Task: estimate the RPBE result for zirconium oxide (ZrO₂) (P4₂/nmc) (under biaxial strain of -3% in the (100) plane) (remark: doubtful).
Answer: hole effective mass m_h* harmonically averaged over directions 1.521 m_0

Q: What does rev-vdW-DF2 give for InGa3Se4 (Cm) (-0.8% biaxial strain in the (100) plane)?
A: The hole effective mass m_h* harmonically averaged over directions is 0.179 m_0, the E_strained − E_unstrained is 1.115 meV per atom and the ⟨σ_∥⟩ (tension positive) is -0.778 GPa.